{"compound": "plutonium(VI) oxide", "space_group": "Pm-3m, No. 221", "method": "r²SCAN", "maximum on-site magnetic moment [μB]": 2.26, "saturation magnetization [T]": 0.34, "magnitude of the spin polarisation P at the Fermi energy [%]": 100, "FM stabilisation energy against the most favourable competing order [meV per magnetic atom]": 64}